When Cl at the C position ($\mathrm{Cl_{C}}$) in 3C-SiC (#216) (defect charge +2, spin moment 1 μ$_B$, 1×10²⁰ defects per cm³, phonon-electron scattering not included) is calculated with HSE06 (partly with r2SCAN force constants) + T-matrix and Boltzmann transport (remark: the same calculation in r2SCAN missed its lab check on dopants that give free carriers; the defect's scattering is probably a little low; leaves out scattering by the defect's spin or reorientation; may not be converged in the phonon mesh; from a small supercell, whose images affect the defect strongly), the κ$_L$ reduction at 300 K is 53 % and the Δ(1/κ) at 300 K is 2.1 m K/kW.